Crystal & Symmetry & Functional & Remark & Result \\
\hline
PdNiIn3 intermetallic & P3m1, trigonal & PET-OMat-S (machine-learned potential) & - & formation energy -0.30 eV/atom \\
LuAuOSe & Cmme & rev-vdW-DF2 & doubtful & conduction-band effective mass 0.97 m0 \\